hexagonal ZnKSb in P63/mmc / r2SCAN+rVV10 / calculated Kane energy parameter of the lowest vertical band-to-band transition: 11.64 eV
Ga2Se2S in Imm2 / r2SCAN+rVV10 / calculated Kane energy parameter of the lowest vertical band-to-band transition: 2.01 eV / calculated absorption onset offset E_onset − Eg: 0.40 eV
KYTe2 in R-3m / r2SCAN+rVV10 / calculated Kane energy parameter of the lowest vertical band-to-band transition: 2.81 eV
orthorhombic LuNaKF5 in C2221, gap: HSE06, wavelength: 589, thickness: 500 / r2SCAN+rVV10 / calculated Kane energy parameter of the lowest vertical band-to-band transition: 0.44 eV
orthorhombic germanium diarsenide (GeAs2) in Pmc21 / r²SCAN / calculated Kane energy parameter of the lowest vertical band-to-band transition: 0.44 eV / calculated absorption onset offset E_onset − Eg: 0.24 eV
orthorhombic Zn6Ge3Se5S7 in P2221 / r²SCAN / calculated Kane energy parameter of the lowest vertical band-to-band transition: 0.01 eV
alpha-cadmium diphosphide / r²SCAN / calculated Kane energy parameter of the lowest vertical band-to-band transition: 0.08 eV / calculated absorption onset offset E_onset − Eg: 0.35 eV
cubic ScAgRb2Cl6 in Fm-3m / r2SCAN+rVV10 / calculated Kane energy parameter of the lowest vertical band-to-band transition: 0.28 eV
monoclinic TaInOBr4 in C2 / r2SCAN+rVV10 / calculated Kane energy parameter of the lowest vertical band-to-band transition: 1.00 eV
monoclinic tin selenohypodiphosphate (Sn2P2Se6) in P21/c / r2SCAN+rVV10 / calculated Kane energy parameter of the lowest vertical band-to-band transition: 0.27 eV
monoclinic Ca2P2S6 in P21/c / r²SCAN / calculated Kane energy parameter of the lowest vertical band-to-band transition: 0.23 eV
Ca2Cd2P2Te in R-3m / r2SCAN+rVV10 / calculated Kane energy parameter of the lowest vertical band-to-band transition: 0.00 eV / calculated absorption onset offset E_onset − Eg: 0.22 eV